Simulation summary

Crystal & Symmetry & System & Functional & Result & experiment \\
\hline
alpha-LiAlO2 & R-3m & (11-20) surface, 8.5 Å film & PBE+D3(BJ) & ionization energy 5.86 eV & - \\
La3FeO6 & R3 & - & GGA-PBEsol & cell length a 5.927 Å; c lattice constant 14.56 Å & - \\
CaSb2 & P21/m & Pb substituting for Sb (6-fold site), 1 in 16 & GGA-PBEsol & N(E) within ~0.4 eV of E$_{F}$ 0.309 states/eV per atom & - \\
RuSe$_{2}$ & Pnnm & - & GGA-PBE & E$_{f}$ -0.41 eV per atom & RuSe2 (Pa-3): formation enthalpy = -170.55 kJ/mol, or -0.5892 eV/atom \\